orthorhombic VTiO4 (space group Pmc2_1, no. 26) by DFT-PBEsol → a-axis lattice constant 3.780 Å, lattice constant b 8.711 Å, cell length c 5.829 Å, mass density 2.817 g cm⁻³, average nearest-neighbour interatomic distance 1.818 Å, minimum distance from V to its nearest neighbors 1.745 Å
tetragonal SnRb2H5F (space group I4mm, no. 107) by DFT-HSE06 → B_0 14 GPa
rhombohedral GaPd2Ba (space group R-3m, no. 166), -1.5% isotropic strain within the (0001) plane by DFT-r2SCAN → a-axis lattice constant 4.355 Å, mass density 7.494 g cm⁻³, average nearest-neighbour interatomic distance 2.771 Å, largest Ba–ligand distance in the first coordination shell 3.787 Å, ε_⊥ (normal to the (0001) plane) 1.322 %
tetragonal GaCu4 (space group I-42m, no. 121) by DFT-PBEsol → formation energy from the elements 0.22 eV atom⁻¹